formula  space group  case  experiment  theory  remark  hole mass (harmonic mean over directions) [m_e]
InAlSb2  P-4m2  -  -  DFT-PBEsol  -  0.080
tetragonal ordered Sc0.5In0.5N  P-4m2  -  -  WC  -  1.105
InAlO3  R3m  +2.4% biaxial strain in the (0001) plane  -  PW91  doubtful  1.727
gallium phosphide (GaP)  -  -  hole mass = 0.6 m_e (weighted average)  PBE+D3  doubtful  0.206